According to r²SCAN, VCo4Ga3(100) surface (space group No. 139) (4.0 Å thick layer) (remark: doubtful) has a density of states within about 0.2 eV of the Fermi level of 0.554 states/eV per atom, a spin polarisation near the Fermi level of -41.90 % and a largest spin moment on one atom of 1.373 μB. According to r2SCAN+SOC, Mo substituting for Ti in Ti2NbSn (space group P4/mmm) (1 in 16) (remark: doubtful: it includes the strain energy of another functional's geometry) has a substitution energy of 0.51 eV.